Compound & Symmetry & Case & Theory & Result \\
\hline
Sc9W11Ge4Si12 & Pm & element: Ge & r2SCAN, harmonic & RMS displacement of Ge along one axis at 298 K (r2SCAN) 0.059 Å \\
Cs3TaTe2S2 & Pnma & - & HSE06 & calculated bandgap energy 2.74 eV \\